| Compound | Space group | Theory | Enthalpy of formation [eV per atom] |
|---|---|---|---|
| CrU2N3 | Immm | DFT-r2SCAN | -1.36 |
| C8H10N6O5 | P21 | r2SCAN+rVV10 | -0.20 |
| Zr2Co2Ge | C2/c | DFT-r2SCAN | -0.43 |
| Ta14NbIr | Cmmm | DFT-r2SCAN | -0.13 |